DFT results

[PBE0] monoclinic SnPb7S6Se2 (P2/m) (remark: doubtful: the k-points may have missed a band edge, or a crossing of bands): calculated smallest direct gap = 1.190 eV
[DFT-PBEsol] MnPtCuAl (F-43m), spins up-up-down-down: density of states within about 0.4 eV of the Fermi level = 0.532 states/eV per atom, largest spin moment on one atom = 3.486 μB
[DFT-r2SCAN] orthorhombic TaSrNO2 (Pmc2_1), -2% [010] uniaxial strain: onset of strong absorption (10 per μm) = 3.105 eV, reflectance at 589 nm = 22.43 %, refractive index at 589 nm = 2.789, extinction coefficient at 589 nm = 0.156, refractive index at 193 nm = 2.000, extinction coefficient at 193 nm = 1.271
[DFT-PBEsol] CrCo5 (Amm2) (remark: doubtful): net moment = 0.72 μB/atom